DFT results

We ran DFT (r2SCAN) on Ba2AgGa4Ge3 (P-4m2) and found that its density of states N(E) averaged over approximately E_F ± 0.4 eV is 0.326 states/eV per atom.
When the (100) surface of Cd4HgS3Se2 (Imm2) (8.4 Å film) is calculated with hybrid DFT (HSE06), the calculated band gap is 2.23 eV.
We ran DFT (r2SCAN) on Sn_Al (site 2 of 5) in RuPt2Ni2Al5 (P4mm) (x_Sn = 4%) and found that its cell length a is 3.020 angstrom, its unit cell dimension c is 14.56 angstrom, its mean dopant-site bond length (CN = 14) is 2.834 angstrom and its ΔV_atom/V_atom is 1.175 %.
When BaSr3SnS5 (Cm) is calculated with DFT (r2SCAN), the average volume per atom is 28.3 Å³/atom.